{"formula": "monoclinic Zn2SO4", "sg": "P2/c, monoclinic", "xc": "DFT-LDA", "remark": "doubtful: it includes the strain energy of another functional's geometry", "E_form [eV atom⁻¹]": -1.4}
{"formula": "rhombohedral CaNiAl4Ge2", "sg": "R-3m, rhombohedral", "xc": "r²SCAN", "E_form [eV atom⁻¹]": -0.5}
{"formula": "monoclinic Zr5TeS3", "sg": "Cm, monoclinic", "xc": "PET-MAD-S 1.6 (machine-learned potential)", "E_form [eV atom⁻¹]": -1.3}
{"formula": "tetragonal ZrMnSb", "sg": "P4/nmm, tetragonal", "xc": "MACE-MPA-0 (machine-learned potential)", "remark": "doubtful: it relaxed to a cell whose proportions differ from the given one's by over 8%", "E_form [eV atom⁻¹]": -0.4}
{"formula": "monoclinic SrMgNiPdSi2", "sg": "P21/m, monoclinic", "xc": "MS-PBEl", "remark": "doubtful: it includes the strain energy of another functional's geometry", "E_form [eV atom⁻¹]": -0.5}
{"formula": "monoclinic Ba4SiBr4", "sg": "C2/m, monoclinic", "xc": "DFT-LDA", "remark": "doubtful: it includes the strain energy of another functional's geometry", "E_form [eV atom⁻¹]": -1.9}
{"formula": "tetragonal HfPd9Ga2", "sg": "P4/mmm, tetragonal", "xc": "PET-MAD-S 1.6 (machine-learned potential)", "E_form [eV atom⁻¹]": -0.6}
{"formula": "Al8As3Sb5", "sg": "R3m", "case": "R3m order with 25% unlike pairs", "xc": "MACE-MPA-0 (machine-learned potential)", "E_form [eV atom⁻¹]": -0.3}
{"formula": "tetragonal Ba2CoAuN", "sg": "P4/mmm, tetragonal", "xc": "PET-OMat-S (machine-learned potential)", "E_form [eV atom⁻¹]": -0.5}
{"formula": "monoclinic MnCrIr2", "sg": "P2/m, monoclinic", "xc": "optB88-vdW", "remark": "doubtful: it includes the strain energy of another functional's geometry", "E_form [eV atom⁻¹]": -0.2}
{"formula": "ZrSn4S4Se6", "sg": "P3m1", "xc": "DFT-LDA", "E_form [eV atom⁻¹]": -0.6}
{"formula": "cubic Sr2MnReO6", "sg": "Fm-3m, cubic", "xc": "GGA-PBEsol", "remark": "doubtful", "E_form [eV atom⁻¹]": -2.3}
{"formula": "tetragonal ZrTaNi2Ge4", "sg": "P4mm, tetragonal", "xc": "r²SCAN", "E_form [eV atom⁻¹]": -0.4}
{"formula": "hexagonal PbZnSSe", "sg": "P63mc, hexagonal", "xc": "DFT-LDA", "remark": "doubtful: it includes the strain energy of another functional's geometry", "E_form [eV atom⁻¹]": -0.5}
{"formula": "cubic Mg2Sc6N", "sg": "Fm-3m, cubic", "xc": "WC", "remark": "doubtful: it includes the strain energy of another functional's geometry", "E_form [eV atom⁻¹]": -0.5}
{"formula": "Sr2ScTaO6", "sg": "P4/mmm", "xc": "GGA-PBEsol", "E_form [eV atom⁻¹]": -3.2}
{"formula": "tetragonal distrontium iridium tetroxide", "sg": "I4/mmm, tetragonal", "xc": "BEEF-vdW", "E_form [eV atom⁻¹]": -2.0}
{"formula": "Ca2RuAu3O6", "sg": "C2/m", "xc": "optPBE-vdW", "remark": "doubtful: it includes the strain energy of another functional's geometry", "E_form [eV atom⁻¹]": -1.5}
{"formula": "tetragonal Cr3B2", "sg": "P4/mbm, tetragonal", "xc": "RPA@r2SCAN", "remark": "doubtful: it includes the strain energy of another functional's geometry", "E_form [eV atom⁻¹]": -0.4}
{"formula": "tetragonal VW2", "sg": "I4/mmm, tetragonal", "xc": "OFR2", "E_form [eV atom⁻¹]": -0.1}
{"formula": "TmFe2Al6Ge3", "sg": "P6/mmm", "xc": "GGA-PBE", "E_form [eV atom⁻¹]": -0.2}
{"formula": "cubic CsNa2As", "sg": "Fm-3m, cubic", "xc": "RPA@r2SCAN", "remark": "doubtful: it includes the strain energy of another functional's geometry", "E_form [eV atom⁻¹]": -0.4}
{"formula": "hexagonal IrNi11", "sg": "P-62m, hexagonal", "xc": "SevenNet-l3i5 (machine-learned potential)", "E_form [eV atom⁻¹]": 0.0}
{"formula": "monoclinic Sc4CoRh5Sn4", "sg": "Pm, monoclinic", "xc": "PET-OMat-S (machine-learned potential)", "E_form [eV atom⁻¹]": -0.8}
{"formula": "orthorhombic BaPdBi2", "sg": "Cmcm, orthorhombic", "xc": "optPBE-vdW", "remark": "doubtful: it includes the strain energy of another functional's geometry", "E_form [eV atom⁻¹]": -0.7}
{"formula": "Ta4CrMo", "sg": "Amm2", "xc": "MACE-MPA-0 (machine-learned potential)", "E_form [eV atom⁻¹]": -0.1}
{"formula": "trigonal Ge2ZnS2Te", "sg": "P-3m1, trigonal", "xc": "GGA-PBEsol", "E_form [eV atom⁻¹]": -0.2}
{"formula": "orthorhombic Mn4Pt2ZnCu", "sg": "C222, orthorhombic", "xc": "r²SCAN", "E_form [eV atom⁻¹]": -0.5}
{"formula": "rhombohedral Zn7S5SeTe", "sg": "R3m, rhombohedral", "xc": "r²SCAN", "E_form [eV atom⁻¹]": -0.6}
{"formula": "monoclinic Ni2AgCu2Al5", "sg": "C2/m, monoclinic", "xc": "GGA-PBEsol", "E_form [eV atom⁻¹]": -0.4}
{"formula": "monoclinic AlBiS2", "sg": "P2/c, monoclinic", "xc": "RPA@r2SCAN", "remark": "doubtful: it includes the strain energy of another functional's geometry", "E_form [eV atom⁻¹]": -1.0}
{"formula": "Hg3ZnSe3Te", "sg": "Pmm2", "xc": "MACE-MPA-0 (machine-learned potential)", "E_form [eV atom⁻¹]": -0.3}